When AlCl3 adsorbed on fluorinated hexagonal La2O3(0001), with 15.0 F per nm² (coverage 0.83 per nm², intact) is calculated with rev-vdW-DF2//r2SCAN+rVV10 (remark: not checked against measurements; one of several forms of this termination; the surface is metastable, as it has a lower form; a bond of the surface opens), the E_ads (vs. ½ Al2Cl6) is -1.47 eV.
When AlMe2Cl adsorbed on GaN(0001), with OH on three in four of the top Ga atoms and H2O on the rest (coverage 0.95 × 10¹⁴ cm⁻², molecular state) is calculated with r2SCAN+rVV10 (remark: not checked against measurements; the slab has an unscreened polarization field; the surface is metastable, as it has a lower form), the E_ad with ½ E([AlMe2Cl]2) as the gas-phase reference is -1.03 eV.
We ran HSE06-D3//r2SCAN+rVV10 on AlMe2Cl on clean In0.5Ga0.5As(110) (coverage 0.69 × 10¹⁴ cm⁻², molecular state) (remark: the same calculation in r2SCAN+rVV10 missed its lab check; the alloy is an ordered stand-in) and found that its E_ad with ½ E([AlMe2Cl]2) as the gas-phase reference is -1.18 eV.
We ran HSE06-D3(BJ)//r2SCAN+rVV10 on the reaction GaCH3(g) → GaCH3* (adsorption of a growth species) on adsorbate-free InP(110) (1.47 nm² slab cell) (remark: not checked against measurements) and found that its energy of adsorption (negative when energetically favourable) is -1.90 eV.
When adsorbed AlCl3 on clean anatase-TiO2(101) (coverage 0.86 × 10¹⁴ cm⁻², molecular state) is calculated with r2SCAN+rVV10 (remark: not checked against measurements), the E_ads (vs. ½ Al2Cl6) is -2.00 eV.
We ran rev-vdW-DF2//r2SCAN+rVV10 on AlMe3 adsorbed on α-cristobalite SiO2(101) with 4.9 Cl per nm² (coverage 0.61 × 10¹⁴ cm⁻², molecular state) (remark: not checked against measurements; at best metastable, as a reacted form is lower in r2SCAN+rVV10) and found that its E_ads (vs. ½ Al2Me6) is 0.10 eV.
When AlCl3 on the bare p(2×2)-reconstructed Si(100) surface with buckled dimers (coverage 0.85 × 10¹⁴ cm⁻², molecular state) is calculated with r2SCAN+rVV10 (remark: this method missed its lab check), the E_ads (vs. ½ Al2Cl6) is -1.50 eV.
When BH3(ads) on bare α-phase Al2O3(0001) (coverage 0.73 × 10¹⁴ cm⁻², molecular state) is calculated with ωB97M-V//r2SCAN+rVV10 (remark: not checked against measurements), the E_ads (vs. ½ B2H6) is -0.89 eV.
When AlMe2Cl adsorbed on Si0.5Ge0.5(100)-(2×1), with one H on each dimer atom (coverage 0.82 × 10¹⁴ cm⁻², molecular state) is calculated with RPBE-D3//r2SCAN+rVV10 (remark: not checked against measurements; one random arrangement of the alloy), the E_ad with ½ E([AlMe2Cl]2) as the gas-phase reference is 0.00 eV.
When freestanding monolayer h-BN with adsorbed AlCl3 (coverage 0.74 × 10¹⁴ cm⁻², molecular state) is calculated with HSE06-D3//r2SCAN+rVV10 (remark: not checked against measurements), the E_ads (vs. ½ Al2Cl6) is -0.16 eV.
When AlMe3 adsorbed on fluorinated MgO(111), with 13.1 bridging F per nm² (coverage 1.09 × 10¹⁴ cm⁻², molecular state) is calculated with rev-vdW-DF2//r2SCAN+rVV10 (remark: not checked against measurements), the E_ads (vs. ½ Al2Me6) is 0.09 eV.
When one CH4 molecule on free-standing pristine graphene is calculated with rev-vdW-DF2 on r2SCAN+rVV10 geometries (remark: r2SCAN+rVV10 missed its lab check on the few such cases measured), the adsorption energy at the physisorption minimum (negative for binding) is -0.136 eV.
We ran HSE06-D3//r2SCAN+rVV10 on AlCl3 on hydroxylated β-Ga2O3(010) with 5.8 μ1-OH and 5.8 bridging OH per nm² (coverage 0.73 × 10¹⁴ cm⁻², molecular state) (remark: not checked against measurements; at best metastable, as a reacted form is lower in r2SCAN+rVV10) and found that its E_ads (vs. ½ Al2Cl6) is -1.92 eV.
When AlCl3 adsorbed on the bare (111) facet of Au (coverage 0.86 × 10¹⁴ cm⁻², molecular state) is calculated with vdW-DF2 (remark: the same calculation in r2SCAN+rVV10 missed its lab check; the real surface's reconstruction is left out), the E_ads (vs. ½ Al2Cl6) is -0.24 eV.
When AlMe2Cl adsorbed on bare tetragonal SrTiO3(001), SrO-ended (coverage 0.83 × 10¹⁴ cm⁻², molecular state) is calculated with HSE06-D3//r2SCAN+rVV10 (remark: not checked against measurements; the real surface's reconstruction is left out), the E_ad with ½ E([AlMe2Cl]2) as the gas-phase reference is -3.22 eV.
When the reaction InCl(g) → InCl* (adsorption of a growth species) on clean GaP(001)-2×4 with mixed dimers (periodic cell with a 2.36 nm² cross section) is calculated with RPBE//r2SCAN+rVV10 (remark: not checked against measurements), the adsorption energy (negative if bound) is -0.62 eV.